DFT results

compound & symmetry & case & theory & quadrupole coupling eQVzz/h of ²⁷Al [MHz] & net spin on the atom (in its Voronoi cell) [electrons] \\
\hline
sapphire (Al2O3) & - & (V_Al–F_O) defect complex, charge -1, spin 1/2, about C1 symmetry, nucleus: Al with 6 O at 1.85 to 1.97 Å, 4.01 Å from the atom with the most spin & DD-PBE0 on HSE06 geometries & 2.59 & 0.005 \\
wurtzite AlN & P63mc & Al on N's site, charge -1, spin 1/2, about Cs symmetry, nucleus: Al with 3 N at 1.91 to 1.92 Å and 1 Al at 2.27 Å, 2.27 Å from the atom with the most spin & DD-PBE0 on HSE06 geometries & -2.47 & -0.001 \\